Calculated properties

ZrCo4Sn (F-43m) was studied in MACE-MPA-0 (machine-learned potential) (remark: without LO-TO splitting), where its highest zone-center phonon equals 297 cm⁻¹.
KRbNaInF₆ (F-43m) was studied in PET-MAD-S 1.6 (machine-learned potential) (remark: doubtful: the cell and its end members may not have kept one structure), where its energy of mixing from Rb2NaInF6 and K2NaInF6 in the Fm-3m structure equals 1.223 meV/atom.
Within WC, ZnCdInPN₄ (Pc) (remark: doubtful: it includes the strain energy of another functional's geometry) is found to have an energy of mixing from Zn2InPN4 and Cd2InPN4 in the Pmn21 structure of 8.849 meV/atom.
VNi₅ (Cmmm) was studied in r²SCAN (remark: without LO-TO splitting), where its highest zone-center phonon equals 288 cm⁻¹.
Mg₂AgGaSe₄ (I-42m) (+2.25% shear deformation between [100] and [001]) was studied in HISS, where its theoretical smallest direct gap equals 2.903 eV.
Within r²SCAN, Lu2AsTe (R-3m) is found to have a density of states within about 0.2 eV of the Fermi level of 0.342 states/eV per atom and a mean Fermi velocity of 6.575 10⁵ m/s.
Cu₅Sn (C2) was studied in AM05, where its formation energy equals 0.0 eV per atom.
SnPbGe₄S₂Te₄ (Cm) ((001) biaxial strain, ε = +3%) was studied in HSE06, where its lowest optical phonon at the zone centre (negative if imaginary) equals 36.49 cm⁻¹.